First-principles data

Ba4LaO5 in I4, (100) surface, 17.1 Å film; DFT-HSE06; D(E) averaged from about 0.2 eV below to about 0.2 eV above EF: 0.206 states/eV per atom
CrB-type YGe, (1 0 0)-oriented surface, 8.5 Å film; DFT-r2SCAN; D(E) averaged from about 0.2 eV below to about 0.2 eV above EF: 0.777 states/eV per atom
MnNi2Al3, (110) film, about 8 Å thick, with In for the outermost Al; DFT-r2SCAN; D(E) averaged from about 0.2 eV below to about 0.2 eV above EF: 0.441 states/eV per atom; spin polarization P close to the Fermi level: -8.82 %; largest on-site spin moment: 3.454 Bohr magnetons
hcp Co in P63/mmc, (0001) surface, 6.0 Å film; PBEsol+SOC; D(E) averaged from about 0.2 eV below to about 0.2 eV above EF: 1.120 states/eV per atom; largest on-site spin moment: 1.650 Bohr magnetons; maximum absolute local orbital moment: 0.082 Bohr magnetons
Ti4AuAsN2 in P-6m2, (11-20) surface, 6.1 Å film; DFT-PBEsol; D(E) averaged from about 0.2 eV below to about 0.2 eV above EF: 0.602 states/eV per atom
Pb3Yb in Pm-3m, no. 221; DFT-HSE06; D(E) averaged from about 0.2 eV below to about 0.2 eV above EF: 0.291 states/eV per atom
Ni5Ru4V4 in I4/m, no. 87, (1 0 0)-oriented surface, 9.2 Å film; HISS; D(E) averaged from about 0.2 eV below to about 0.2 eV above EF: 0.456 states/eV per atom
SrMg2AuGa in I4mm, (100) surface, 4.4 Å film; DFT-r2SCAN; D(E) averaged from about 0.2 eV below to about 0.2 eV above EF: 0.631 states/eV per atom
Y2TeSe in P63/mmc, no. 194; DFT-HSE06; D(E) averaged from about 0.2 eV below to about 0.2 eV above EF: 0.233 states/eV per atom
OsKOBr4 in C2/m, no. 12; r2SCAN+rVV10; D(E) averaged from about 0.2 eV below to about 0.2 eV above EF: 0.540 states/eV per atom; spin polarization P close to the Fermi level: -46.35 %; largest on-site spin moment: 0.361 Bohr magnetons
NiHfSc in Pnma, no. 62, (0 0 1)-oriented surface, 3.8 Å film; DFT-r2SCAN; D(E) averaged from about 0.2 eV below to about 0.2 eV above EF: 1.267 states/eV per atom
Mo8NbTa2 in C2/m, no. 12, (0 0 1)-oriented surface, 20.5 Å film; MVS; D(E) averaged from about 0.2 eV below to about 0.2 eV above EF: 0.576 states/eV per atom